Computed values

We ran r2SCAN on CrAl5 (space group No. 15) and found that its mean density of states in a window of roughly ±0.4 eV centred on E_F is 0.349 states/eV per atom.

We ran PBEsol on a TaNi4Ga(100) slab (space group No. 12) (thickness t = 4.2 Å) and found that its mean density of states in a window of roughly ±0.2 eV centred on E_F is 0.641 states/eV per atom.

We ran r2SCAN on Mn_Nb (site 3 of 3) in TaNb5Mo6 (space group No. 12) (1 of 10 replaced) and found that its ΔE_sub is 1.29 eV.

When a 2D sheet of HfTiSnS6 (space group No. 8) (3 layers thick) is calculated with HISS, the theoretical band gap E_g is 1.82 eV.

When a Sr2AlO4(001) slab (space group No. 139) (thickness t = 18.7 Å) is calculated with HISS, the mean density of states in a window of roughly ±0.2 eV centred on E_F is 0.745 states/eV per atom.

We ran HISS+SOC on RuOsTe4 (space group P2/m) and found that its theoretical band gap E_g is 1.18 eV.

We ran LDA on neutral Y_Al (14-fold site) in LaY4Al5 (space group No. 123) (40-atom simulation cell) and found that its mean density of states in a window of roughly ±0.4 eV centred on E_F is 0.628 states/eV per atom.

We ran r2SCAN on La5Sn2Ge (space group No. 55) and found that its E_f is -0.84 eV/atom.

We ran r2SCAN on a neutral Mo vacancy (site 2 of 3) in Nb6Mo5Co (space group C2/m) (24-atom cell) and found that its mean density of states in a window of roughly ±0.4 eV centred on E_F is 0.718 states/eV per atom.

We ran HSE06 on neutral Vac_Mo (site 1 of 2) in Mo3VSe8 (space group No. 187) (36-atom simulation cell) and found that its maximum local spin moment is 1.256 Bohr magnetons.

We ran MEAM (force field) on the (001) surface of PtCu8 (space group I4/mmm) (5.4 Å film) and found that its surface formation energy is 1.48 J/m^2.

We ran MACE-MPA-0 (machine-learned potential) on RbTlZn2Sb2 (space group No. 164) and found that its lowest q = 0 optical phonon frequency ν_opt (minus sign if imaginary) is 39.16 cm⁻¹.

We ran optB88-vdW on neutral V_Sc (14-fold site) in Sc3PdAg2 (space group No. 123) (24-atom cell, μ_i = μ_i(pure element)) (remark: doubtful: it includes the strain energy of another functional's geometry) and found that its formation energy is 1.84 eV.

We ran r2SCAN on Fe3RuGa2 (space group No. 1) and found that its mean density of states in a window of roughly ±0.4 eV centred on E_F is 0.501 states/eV per atom, its degree of spin polarisation around E_F is -39.47 %, its maximum local spin moment is 2.982 Bohr magnetons and its formation energy referenced to the Cmcm phases of Fe2Ga and Ru2Ga is -8.563 meV atom⁻¹.

When a Cu4Zn4Al(110) slab (space group No. 139) (thickness t = 11.0 Å) is calculated with PBEsol+D3(BJ) (remark: doubtful: it includes the strain energy of another functional's geometry), the surface formation energy is 2.28 J/m^2.

When Ga_Ge (3-fold site) in Co2Hf3Ge4 (space group No. 12) (1 of 16 replaced) is calculated with r2SCAN (remark: doubtful: the cells may be in different spin or electronic states, so their differences needn't come from the stated change), the mean density of states in a window of roughly ±0.4 eV centred on E_F is 0.378 states/eV per atom and the total magnetization of the cell is 6.777 Bohr magnetons.

We ran PBEsol+U on neutral Vac_O (site 3 of 8) in HfTi2VO8 (space group No. 8) (36-atom simulation cell) and found that its total magnetization of the cell is 5 Bohr magnetons and its maximum local spin moment is 1.794 Bohr magnetons.

We ran r2SCAN on neutral Zn_i in ZnIn5Te8 (space group No. 5) (28-atom simulation cell) and found that its greatest distance moved by any host atom is 1.659 Å.

We ran HSE06 on Ba2PtSi (space group No. 160) and found that its mean density of states in a window of roughly ±0.2 eV centred on E_F is 0.499 states/eV per atom and its average Fermi velocity is 3.462 10⁵ m/s.

When RbTl2TaSe4 (space group No. 121) is calculated with HSE06, the strong-absorption onset (α = 10 μm⁻¹) is 3.380 eV, the optical reflectance for 589 nm light is 20.42 %, the index of refraction n for 589 nm light is 2.649, the extinction coefficient κ (λ = 589 nm) is 0.000, the index of refraction n for 193 nm light is 1.865 and the extinction coefficient κ (λ = 193 nm) is 1.659.

We ran PET-OMat-S (machine-learned potential) on Ru3Pt5Al8 (space group No. 221) and found that its average volume per atom is 14.1 Å³ per atom.

We ran optB88-vdW on a neutral Hf-on-Mo antisite in HfMoSb (space group I4/mmm) (30-atom cell) and found that its mean density of states in a window of roughly ±0.4 eV centred on E_F is 0.402 states/eV per atom.

When F substituting for N (site 2 of 2) in Nb6CN2 (space group P312) (1 in 6) is calculated with r2SCAN, the a-axis lattice constant is 5.355 Å, the unit cell dimension c is 4.994 Å, the average distance from the dopant site to its 6 nearest neighbors is 2.279 Å and the relative change in volume per atom is 1.211 %.

When ZnC (space group P63/mmc) is calculated with r2SCAN+rVV10, the a-axis lattice constant is 2.478 Å and the unit cell dimension c is 19.64 Å.

When a Ru5Co(10-10) slab (space group No. 155) (thickness t = 8.0 Å) is calculated with r2SCAN, the E_vac − E_F is 4.36 eV.

We ran r2SCAN on Re substituting for Hf (12-fold site) in Hf5Te4 (space group I4/m) (1 in 15) and found that its ΔE_sub is 0.95 eV.

When a VCr2Mn3(101) slab (space group No. 123) (thickness t = 8.0 Å) is calculated with HSE06 (remark: doubtful: it includes the strain energy of another functional's geometry), the surface formation energy is 3.67 J/m^2.

When Ta5V4Mo (space group No. 8) is calculated with vdW-DF-cx, the mean density of states in a window of roughly ±0.4 eV centred on E_F is 1.374 states/eV per atom.

We ran PBEsol on Hf2Ta5NbC8 (space group No. 160) and found that its E_f is -0.78 eV/atom.

When a B2 YbIr(110) slab (thickness t = 13.9 Å) is calculated with HSEsol, the theoretical band gap E_g is 0.00 eV.

We ran HSE06 on a (001) thin film of calcium fluorotitanate (CaTiF6) (approx. thickness 8 Å, Cl instead of the outermost F) and found that its VBM depth below vacuum is 9.20 eV.

When TiPtSi2 (space group No. 31) is calculated with HSE06, the mean density of states in a window of roughly ±0.4 eV centred on E_F is 0.329 states/eV per atom.